Computed values

Ni2RhTe6 [P-31m, No. 162], (2-1-12) facet, terminated by 3 Te over Ni2Rh by r2SCAN+rVV10 => E_surf 0.6 J m⁻²
sulvanite-type Cu3NbTe4, (110) facet, terminated by half a layer of Cu2Te2 over CuNbTe2 by r2SCAN+rVV10 => E_surf 0.7 J m⁻²
ZrNb3C4 [R-3m, No. 166], (0001) facet, terminated by half a layer of Nb over C, Nb, C and Zr by r²SCAN => E_surf 3.5 J m⁻²
Y6In2C [Fm-3m, No. 225], (111) facet, terminated by Y3In over C by r²SCAN => E_surf 0.9 J m⁻²
Sr5In3 [I4/mcm, No. 140], (112) facet, terminated by half a layer of Sr over Sr by r²SCAN => E_surf 0.5 J m⁻²
cubic Ti2C, (111) facet, terminated by half a layer of C over 4 Ti by r²SCAN => E_surf 2.7 J m⁻²
Sm2Ta2O7Cl2 [C2/m, No. 12], (001) facet, terminated by half a layer of O over Cl by r²SCAN => E_surf 1.0 J m⁻²
NaAgF4 [I4/mcm], (001) surface, ending in half a plane of Na over 2 F by r²SCAN => E_surf 0.5 J m⁻²